{"compound": "NaZn₄N₃", "space_group": "R3̄m", "method": "r2SCANh", "calculated band gap E_g [eV]": 0.5}
{"compound": "NaLi₃(SO₄)₂", "space_group": "P3", "method": "DFT (r2SCAN)", "calculated band gap E_g [eV]": 6.7}
{"compound": "Ti₃Sn₄Ge₂F₂₄", "space_group": "C2", "method": "hybrid DFT (HSE06)", "calculated band gap E_g [eV]": 4.2}
{"compound": "NaCdO(OH)", "space_group": "Cmcm", "method": "an optimally tuned hybrid with spin-orbit coupling", "calculated band gap E_g [eV]": 2.3}
{"compound": "SrZn2F6", "space_group": "P-31m", "method": "hybrid DFT (HSE06)", "calculated band gap E_g [eV]": 7.1}
{"compound": "CuAu-ordered CuGaS₂", "space_group": "P4̄m2", "system": "NSP calculation", "measured": "CuGaS2 (I-42d): band gap 2.53 eV", "method": "hybrid DFT (HSE06)", "calculated band gap E_g [eV]": 1.7}
{"compound": "LiSr2ReN4", "space_group": "P21/m", "method": "G0W0 with spin-orbit coupling", "calculated band gap E_g [eV]": 3.3}
{"compound": "KGeF₃", "space_group": "P2₁/m", "method": "HSE06+D3", "calculated band gap E_g [eV]": 4.8}
{"compound": "ZnIn₂SeS₃", "space_group": "P2₁/m", "method": "G0W0 with spin-orbit coupling", "calculated band gap E_g [eV]": 2.4}
{"compound": "Ra₃SnSe₃S", "space_group": "Cmc2₁", "method": "hybrid DFT (HSE06)", "calculated band gap E_g [eV]": 2.6}
{"compound": "rutile TiO2", "space_group": "P42/mnm", "measured": "band gap 3.0 eV (rutile, bulk)", "method": "hybrid DFT (HSE06)", "calculated band gap E_g [eV]": 3.4}
{"compound": "CdB₂₁N₂₁", "space_group": "P6̄", "method": "r2SCAN+D4", "calculated band gap E_g [eV]": 3.8}
{"compound": "Tl₂PtCl₆", "space_group": "Fm3̄m", "method": "G0W0 with spin-orbit coupling", "calculated band gap E_g [eV]": 3.5}
{"compound": "Pb₂OIF", "space_group": "Cmme", "method": "hybrid DFT (HSE06)", "calculated band gap E_g [eV]": 3.1}
{"compound": "CaTeI", "space_group": "P4/nmm", "method": "r2SCAN+rVV10", "calculated band gap E_g [eV]": 0.0}
{"compound": "Sr4Re7O28Cl", "space_group": "P2", "method": "DFT (r2SCAN)", "calculated band gap E_g [eV]": 3.1}
{"compound": "BaAl₂Si₂O₈", "space_group": "R3̄", "method": "hybrid DFT (HSE06)", "calculated band gap E_g [eV]": 7.0}
{"compound": "ThIrSb", "space_group": "P6̄2m", "method": "DFT (r2SCAN)", "calculated band gap E_g [eV]": 0.0}
{"compound": "PbSc₂Se₄", "space_group": "Pnma", "method": "r2SCAN+rVV10", "calculated band gap E_g [eV]": 1.5}
{"compound": "chalcopyrite LiInTe₂", "space_group": "I4̄2d", "measured": "band gap 1.5 eV (tetragonal, direct)", "method": "DD-RSH-CAM with spin-orbit coupling", "calculated band gap E_g [eV]": 2.5}
{"compound": "SrSn₂P₂", "space_group": "R3̄m", "method": "hybrid DFT (HSE06)", "calculated band gap E_g [eV]": 0.1}
{"compound": "La2Pd2O5", "space_group": "P42/m", "method": "DD-r2SCANH with spin-orbit coupling", "calculated band gap E_g [eV]": 2.9}
{"compound": "LiScTe₂", "space_group": "P3m1", "method": "G0W0 with spin-orbit coupling", "calculated band gap E_g [eV]": 1.8}
{"compound": "AgHgGaSe₃", "space_group": "C222₁", "method": "hybrid DFT (HSE06)", "calculated band gap E_g [eV]": 1.6}